Calculated properties

Sr-doped polar orthorhombic ZrO<sub>2</sub> (Pca2₁) with Sr on 3.12% of cation sites and charge-compensating vacancies on 1.56% of O sites, biaxially strained (+3%) (111) film, single Zr<sub>31</sub>SrO<sub>63</sub> SQS, coherent polarization reversal by exchange of the polar and nonpolar spacer layers by r²SCAN (remark: the same calculation in r2SCAN+rVV10 missed its lab check; real films switch at far lower fields) -> forward intrinsic coercive field (maximum-slope estimate from the switching path) 6.3 MV/cm, E<sub>c</sub> (intrinsic, max. path slope, backward) 3.8 MV/cm
polar orthorhombic (Pca21) HfO2 with Gd on 3.12% of the cation sites and F on 1.56% of the anion sites, stress-free, one quasi-random Hf31GdO63F cell, uniform polarization reversal with oxygen crossing the cation planes, through Pbcm by LDA (remark: the same calculation in r2SCAN+rVV10 missed its lab check; real films switch at far lower fields) -> forward intrinsic coercive field (maximum-slope estimate from the switching path) 18.0 MV/cm, E<sub>c</sub> (intrinsic, max. path slope, backward) 18.0 MV/cm
polar orthorhombic (Pca21) Hf0.5Zr0.5O2 with Sc on 6.25% of the cation sites and compensating vacancies on 1.56% of the O sites, (111) film at -3% biaxial strain, one quasi-random Hf15Zr15Sc2O63 cell, uniform polarization reversal with the polar and spacer layers swapping roles by LDA (remark: the same calculation in r2SCAN+rVV10 missed its lab check; real films switch at far lower fields) -> forward intrinsic coercive field (maximum-slope estimate from the switching path) 11.4 MV/cm, E<sub>c</sub> (intrinsic, max. path slope, backward) 8.8 MV/cm
Y-doped polar orthorhombic ZrO<sub>2</sub> (Pca2₁) with Y on 6.25% of cation sites and charge-compensating vacancies on 1.56% of O sites, biaxially strained (0%) (001) film, single Zr<sub>30</sub>Y<sub>2</sub>O<sub>63</sub> SQS, coherent polarization reversal by exchange of the polar and nonpolar spacer layers by LDA (remark: the same calculation in r2SCAN+rVV10 missed its lab check; real films switch at far lower fields) -> forward intrinsic coercive field (maximum-slope estimate from the switching path) 6.9 MV/cm, E<sub>c</sub> (intrinsic, max. path slope, backward) 4.8 MV/cm
wurtzite AlN with 16.7% Mg and 8.33% V on the cation sublattice, zero stress, single Al<sub>36</sub>Mg<sub>8</sub>V<sub>4</sub>N<sub>48</sub> SQS, homogeneous polarization switching via the nonpolar h-BN-like phase by PBEsol (remark: the same calculation in r2SCAN+rVV10 missed its lab check; real films switch at far lower fields) -> forward intrinsic coercive field (maximum-slope estimate from the switching path) 19.3 MV/cm, E<sub>c</sub> (intrinsic, max. path slope, backward) 18.4 MV/cm
wurtzite-type ZnO containing In at 4.17% of cation sites and charge-balancing cation vacancies at 2.08% of cation sites, zero stress, single Zn<sub>45</sub>In<sub>2</sub>O<sub>48</sub> SQS, homogeneous polarization switching via the nonpolar h-BN-like phase by r2SCAN+rVV10 (remark: this method missed its lab check; real films switch at far lower fields) -> forward intrinsic coercive field (maximum-slope estimate from the switching path) 14.1 MV/cm, E<sub>c</sub> (intrinsic, max. path slope, backward) 14.5 MV/cm
polar orthorhombic (Pca21) ZrO2 with Si on 6.25% of the cation sites, stress-free, one quasi-random Zr30Si2O64 cell, uniform polarization reversal with oxygen crossing the cation planes, through Pbcm by PBEsol (remark: the same calculation in r2SCAN+rVV10 missed its lab check; real films switch at far lower fields) -> forward intrinsic coercive field (maximum-slope estimate from the switching path) 17.9 MV/cm, E<sub>c</sub> (intrinsic, max. path slope, backward) 17.9 MV/cm
Ca-doped polar orthorhombic HfO<sub>2</sub> (Pca2₁) with Ca on 6.25% of cation sites and charge-compensating vacancies on 3.12% of O sites, fully relaxed, one Hf<sub>30</sub>Ca<sub>2</sub>O<sub>62</sub> SQS, uniform shift-across (SA) switching path through Pbcm, O passing through the cation planes by r²SCAN (remark: the same calculation in r2SCAN+rVV10 missed its lab check; real films switch at far lower fields) -> forward intrinsic coercive field (maximum-slope estimate from the switching path) 19.9 MV/cm, E<sub>c</sub> (intrinsic, max. path slope, backward) 19.9 MV/cm
Ge-doped polar orthorhombic Hf<sub>0.5</sub>Zr<sub>0.5</sub>O<sub>2</sub> (Pca2₁) with Ge on 6.25% of cation sites, biaxially strained (-1%) (111) film, single Hf<sub>15</sub>Zr<sub>15</sub>Ge<sub>2</sub>O<sub>64</sub> SQS, coherent polarization reversal by exchange of the polar and nonpolar spacer layers by r²SCAN (remark: the same calculation in r2SCAN+rVV10 missed its lab check; real films switch at far lower fields) -> forward intrinsic coercive field (maximum-slope estimate from the switching path) 8.1 MV/cm, E<sub>c</sub> (intrinsic, max. path slope, backward) 8.8 MV/cm
wurtzite AlN with 8.33% Zn and 8.33% Si on the cation sublattice, (0001) epitaxial film, biaxial strain of +3%, alloy modelled by one Al<sub>40</sub>Zn<sub>4</sub>Si<sub>4</sub>N<sub>48</sub> SQS, spatially uniform P reversal passing through hexagonal BN-like layers by PBEsol (remark: the same calculation in r2SCAN+rVV10 missed its lab check; real films switch at far lower fields) -> forward intrinsic coercive field (maximum-slope estimate from the switching path) 22.9 MV/cm, E<sub>c</sub> (intrinsic, max. path slope, backward) 23.4 MV/cm
Ce-doped polar orthorhombic Hf<sub>0.5</sub>Zr<sub>0.5</sub>O<sub>2</sub> (Pca2₁) with Ce on 6.25% of cation sites, (111) thin film, in-plane biaxial strain -3%, one Hf<sub>15</sub>Zr<sub>15</sub>Ce<sub>2</sub>O<sub>64</sub> quasirandom supercell, homogeneous ferroelectric switching along the Pbcm path in which O²⁻ penetrates the cation planes by LDA (remark: the same calculation in r2SCAN+rVV10 missed its lab check; real films switch at far lower fields) -> forward intrinsic coercive field (maximum-slope estimate from the switching path) 16.1 MV/cm, E<sub>c</sub> (intrinsic, max. path slope, backward) 14.5 MV/cm
polar orthorhombic HfO<sub>2</sub> (space group Pca2₁), (011)-oriented layer strained biaxially by -2%, whole-crystal polarization flip where former spacer layers turn polar and former polar layers turn into spacers by r²SCAN (remark: the same calculation in r2SCAN+rVV10 missed its lab check; real films switch at far lower fields) -> forward intrinsic coercive field (maximum-slope estimate from the switching path) 18.1 MV/cm, E<sub>c</sub> (intrinsic, max. path slope, backward) 18.7 MV/cm